First-principles data

Task: estimate the HSE06 result for a free-standing 2D crystal of BiSbSe3.
Answer: calculated band gap 1.1 eV

Task: estimate the HSE06 result for a free-standing 2D crystal of MoSTe (remark: doubtful).
Answer: ionization potential 4.8 eV